Simulation summary

Within DFT-HSE06, In2AlAs2Sb [Imm2] (+1.2% biaxial strain in the (010) plane) is found to have a computed bandgap energy of 0.77 eV. Within B3LYP, MgS [P63mc] is found to have a computed bandgap energy of 5.01 eV.